Simulation summary

crystal	symmetry	case	experiment	theory	result
LiMnFeF6	R3, #146	transition: Curie	LiMnFeF6 (β, P321): Curie temperature 112.7 K (ferrimagnet; ordering of 2d sublattice, 1a Fe unsplit to 4.2 K, Mössbauer spectroscopy)	r2SCAN+U fit to orders, Monte Carlo	T_C from J_ij fitted to energies of spin configurations 276 K
Rb3Mg2HgBi3	Cmme, #67	-	-	r2SCAN+rVV10	V/N 37 Å³ per atom